AlN, Al-site Mg next to N-site O, charge +1, spin 1/2, about Cs symmetry, nucleus: N with 4 Al at 1.89 to 1.90 Å, 2.92 Å from the atom with the most spin, mean of 2 alike; DD-PBE0 on HSE06 geometries; isotropic ¹⁴N hyperfine coupling a: 2.18 MHz; axial ¹⁴N hyperfine coupling b (A∥ = a + 2b): 3.32 MHz; quadrupole coupling eQVzz/h of ¹⁴N: 0.44 MHz; net spin on the atom (in its Voronoi cell): 0.059 electrons
beta-Si3N4, Si-site C next to Si-site Hf, charge +1, spin 1/2, about C1 symmetry, nucleus: N with 2 Si at 1.70 to 1.71 Å and 1 Hf at 1.99 Å, 2.67 Å from the atom with the most spin; r2SCAN on HSE06 geometries (remark: in a test radical the isotropic part was over 25% off the all-electron value); isotropic ¹⁴N hyperfine coupling a: 13.2 MHz; axial ¹⁴N hyperfine coupling b (A∥ = a + 2b): 7.07 MHz
wurtzite GaN [P63mc], Cd on Ga's site next to P on N's site, charge 0, spin 1/2, about Cs symmetry, nucleus: N with 3 Ga at 1.90 to 1.92 Å and 1 Cd at 2.13 Å, 3.46 Å from the atom with the most spin, mean of 3 alike; r2SCAN on HSE06 geometries (remark: in a test radical the isotropic part was over 25% off the all-electron value); isotropic ¹⁴N hyperfine coupling a: 5.93 MHz; axial ¹⁴N hyperfine coupling b (A∥ = a + 2b): 3.97 MHz
h-BN [P63/mmc], Mg on B's site next to interstitial H, at the measured lattice, charge -1, spin 1/2, about Cs symmetry, nucleus: N with 3 B at 1.43 to 1.48 Å, 1.48 Å from the atom with the most spin, mean of 2 alike; PBEsol on HSE06 geometries (remark: this charge is never the stable one); isotropic ¹⁴N hyperfine coupling a: 8.73 MHz; axial ¹⁴N hyperfine coupling b (A∥ = a + 2b): 1.73 MHz; quadrupole coupling eQVzz/h of ¹⁴N: -0.46 MHz; net spin on the atom (in its Voronoi cell): 0.044 electrons